Mg4YSc3Ir2 (Amm2) (-1.5% biaxial strain in the (010) plane) was studied in PET-OMAD-S (machine-learned potential), where its mean atomic volume equals 21 Å3/atom. Within DFT-r2SCAN, TiV$_2$C$_2$ (R$\bar{3}$m) is found to have a mean atomic volume of 11 Å3/atom.